Computed values

gas-phase reaction Rh(iPr-amd)(chd) → Rh(chd) + iPr-amd, chd: 1,3-cyclohexadiene, iPr-amd: N,N'-diisopropylacetamidinato by a collision-limit estimate on r2SCAN-D4//PBE0-D3(BJ) (remark: not checked against measurements; a structure keeps a stray imaginary mode) => log10 of the upper limit to the high-pressure-limit rate constant (s⁻¹) at 200 °C -24.4, log10 of the upper limit to the high-pressure-limit rate constant (s⁻¹) at 300 °C -16.4, log10 of the upper limit to the high-pressure-limit rate constant (s⁻¹) at 400 °C -10.8
otherwise H-covered Si(001)-2×1, reaction CH3* + H* → CH4(g) (recombinative desorption) at the two atoms of one dimer (Si-CH3 and Ge-H), 2.36 nm² cell by HSE06-D3(BJ)//r2SCAN+rVV10 (remark: not checked against measurements; other bonds change too; the surface rearranged as it relaxed) => reaction energy with products at infinite separation 1.61 eV, reaction energy to the adsorbed products, before desorption 1.40 eV, desorption energy of the volatile product 0.21 eV
CuCl on Al-terminated θ-CuAl$_{2}$(001) with 6.8 preadsorbed CH$_{3}$ per nm², periodic surface cell of 1.46 square nanometres by optB88-vdW//rev-vdW-DF2 (remark: the same calculation in rev-vdW-DF2 missed its lab check on clean surfaces; the surface itself rearranges; the layer rearranges into a higher form than its reference, and a lower one may exist; an adsorbed state may be short-lived) => adsorption energy ΔE$_{ads}$ (exothermic negative) -2.87 eV, weakening of adsorption relative to the clean surface (positive if weaker) 0.46 eV
ethylbenzene/Ru(0001) adlayer system, 1.02 nm² cell, PhEt: ethylbenzene by rev-vdW-DF2 (remark: not checked against measurements; a forced packing, past saturation) => mean energy of adsorption per adsorbed species at 3.9 nm⁻² (more negative = stronger binding, zero = unbound) -0.61 eV
O vacancy close to the interface between Al$_{2}$O$_{3}$ and 4H-SiC(0001), 0.8 Å into the amorphous Al2O3 from interface 1, the Si face, (0001), of 4H-SiC against Al2O3, at a site bonded to 1 Al + 1 Si by HISS (remark: one site in one model; a metastable level in HSE06; includes a wider rearrangement of the stack; the same calculation in HSE06 missed its lab check) => +1/0 trap level above the valence band edge of 4H-SiC 1.40 eV
I⁺ + Os + 2e⁻ channel in the electron ionization of gas-phase OsI by B2GP-PLYP-D3(BJ)//ωB97X-D3(BJ) (remark: not checked against measurements; includes a large, rough spin-orbit shift) => E$_{th}$ (thermochemical, 0 K) 12.68 eV
F⁻-promoted Si–O bond hydrolysis of the SiO$_{2}$ cluster model Si(OH)$_{3}$-OSiH$_{3}$ in water, extra explicit waters: 3, etchant: 1 M, mechanism: associative by PBE0-D3(BJ)/SMD//B3LYP-D4 (remark: this method missed its lab check) => Gibbs free energy of the reactant complex relative to the separated reactants at 25 °C 2.4 kJ/mol, ΔG$_{TS1}$ referenced to the separate reactants (Si–O bond making and H transfer, T = 25 °C) 70.9 kJ/mol, free energy of the adduct intermediate relative to the isolated reactants at 25 °C 52.3 kJ/mol, ΔG(separated reactants → TS2) for Si–O bond cleavage with transfer of hydrogen at 25 °C 69.5 kJ/mol, Gibbs free energy change from the separated reactants to the product complex at 25 °C 10.3 kJ/mol
the (-312) twin boundary in β-Ga2O3 by HSE06 (remark: not checked against measurements; a lower structure may exist) => interfacial work of separation 1.47 J/m²
gas-phase reaction TaF4(NHMe) → TaHF4 + HN=CH2 by transition-state theory on ωB97M(2)//PBE0-D3(BJ) (remark: not checked against measurements; the saddle lies below the separated products) => log10 of the first-order rate coefficient at the high-pressure limit, in s⁻¹, at 200 °C -9.2, log10 of the first-order rate coefficient at the high-pressure limit, in s⁻¹, at 300 °C -5.3, log10 of the first-order rate coefficient at the high-pressure limit, in s⁻¹, at 400 °C -2.6
amorphous oxide of Ga and Zn in the atomic ratio 5:1, O atom (bonded to 3 Ga at 1.86 to 1.90 Å) (the highest in coupling of 3 such), quenched structure 2, no defects by r2SCAN with semicore states (remark: such values missed their lab check; a learned potential made the glass) => ¹⁷O quadrupolar coupling constant C_Q 5.52 MHz
the gas-phase dissociation IrO2Br → IrO2 + Br by r2SCAN-D4//ωB97X-D3(BJ) (remark: not checked against measurements) => bond dissociation energy at 0 K 3.34 eV
periodic (111) heterostructure of alternating SrTiO$_{3}$ and LaScO$_{3}$ perovskite layers, repeating sequence of 1 then 1 cation planes, unstressed cell by LDA (remark: not checked against measurements) => excess energy over a mechanical mixture of 0.5 perovskite SrTiO$_{3}$ and 0.5 perovskite LaScO$_{3}$ 11.9 meV per formula unit
bare (100) face of TiN, surface N atom (bonded to 6 Ti; 2.2 Å below the surface's top heavy atom; one of 13 alike) by RPBE ΔSCF on r2SCAN+rVV10 geometries (remark: its lab check passed, but had no case like this) => N 1s binding energy (referenced to the Fermi level, calibrated to one measured line) 397.44 eV, N 1s binding energy shift relative to the substrate peak 0.23 eV
bare (110) face of RuAl, intact adsorbed BH3, coverage = 1.00/nm2 by r2SCAN on r2SCAN+rVV10 geometries (remark: partly dissociated, with a bond stretched by over 18%) => WF after adsorption 4.80 eV
amorphous oxide of In and Ga in the atomic ratio 3:1, Ga atom (bonded to 4 O; 2.86 Å from the defect) at an O vacancy holding one H (charge +1; as H on metal; the missing O was bonded to 3 In and 1 Ga; nearest metals In at 2.0 Å, In at 2.2 Å, In at 2.3 Å, Ga at 2.9 Å and In at 3.7 Å) by r2SCAN (remark: such values missed their lab check; a learned potential made the glass) => ⁷¹Ga C_Q 13.2 MHz, EFG asymmetry parameter η 0.11
4H-SiC [P63mc], Si on C's site, on the quasi-cubic site of C, net spin 1 μB at charge +1 and 0 μB at charge 0 by HISS (remark: from an extrapolated curve; such barriers missed their lab check, and real ones can be far lower) => height of the crossing point above the initial-state minimum in the configuration coordinate diagram, hole capture at q = 0 0.00 eV
ZrSiO4 [I41/amd], vacancy of Si, in its lowest form at each charge by HSEsol (remark: a doubtful state; not checked against measurements) => (−4/−1) transition level above the valence band 3.06 eV, d(E$_{T}$ − E$_{V}$)/dp, -1/-4 level 21 meV/GPa, d[E$_{C}$ − ε(-1/-4)]/dP 4 meV/GPa
low-density a-InGaZnO$_{4}$ (ρ = 4.75 g/cm³), O atom (bonded to 2 In and 1 Ga; 3.69 Å from the defect) at an O vacancy holding one H (charge +1; as H on metal; the missing O was bonded to 3 In; nearest metals In at 1.9 Å, In at 2.1 Å, In at 2.1 Å, Zn at 3.2 Å and Zn at 3.4 Å) by r2SCAN (remark: not checked against measurements; a learned potential made the glass; without the cell's charged background, about 0.2 eV higher per unit of positive charge; with the core hole its sign may differ) => initial-state O 1s binding energy relative to the average for oxygen in the defect-free film -0.09 eV, O 1s BE shift (initial state only, same atom, defective minus pristine) 0.35 eV
reaction Al(iPr-amd)* → Al* + iPr-amd* on Co(0001), iPr-amd: N,N'-diisopropylacetamidinate by RPBE//rev-vdW-DF2 (remark: this method puts whole depositions too far uphill) => reaction energy for separately adsorbed reactants and products 2.27 eV
SiF$_{2}$I$_{2}$* ⟶ SiF$_{2}$I* + I* at the Si-terminated (011) facet of PtSi (lattice constants b < a < c) by r2SCAN+rVV10//rev-vdW-DF2 (remark: the same calculation in rev-vdW-DF2 missed its lab check; the barrier may be too low, as DFT didn't follow the whole path) => reaction barrier measured from the adsorbed reactant 0.30 eV, saddle-point energy with respect to the gaseous reactant -0.25 eV
reaction MoH2Cp2* → MoHCp2* + H* on Si-terminated tetragonal MoSi2(112) precovered with 15.7 Si per nm², periodic surface cell of 1.65 square nanometres by optB88-vdW//rev-vdW-DF2 (remark: the same calculation in rev-vdW-DF2 missed its lab check on clean surfaces' barriers; the barrier may be far too high, as the path may not begin at the reactant's lowest pose; the search may have missed a lower arrangement of the layer; the layer is metastable; the clean surface was searched harder than the layer; the clean surface's value is doubtful) => ΔΔE_TS (covered − clean, each vs. gas phase) 0.28 eV
Sn on free-standing divacancy graphene by HSE06+rVV10 on r2SCAN+rVV10 geometries (remark: the same calculation in r2SCAN+rVV10 missed its lab check) => E$_{ads}$ at the most favorable site, referenced to the isolated atom, positive for binding 4.25 eV, most favorable site energy, adatom on the perfect sheet as reference -3.79 eV
H/Si(100)-(2×1) with H-Si-Si-H dimers, etch step (*Si)2(*SiH)SiF + HF(g) + H2O(g) → (*Si)2SiF2 + *SiH2 + H2O(g) (HF breaking the Si-Si dimer bond, with H2O as the proton's relay; biaxially strained by -2%), lateral cell size: 1.14 nm² by r2SCAN+rVV10 (remark: its k-points omit Γ, so the gap may be too wide) => E$_{LUMO}$ − E$_{vac}$ of the slab (after the step, any gaseous product desorbed) -3.63 eV
Bi-for-N substitution in a suspended h-BN monolayer by r2SCAN+rVV10 + SOC (remark: the conduction band edge is a weakly bound state; such values missed their lab check) => donor ionization energy (0/+1) 5.10 eV, (−1/0) acceptor level below the conduction band 0.42 eV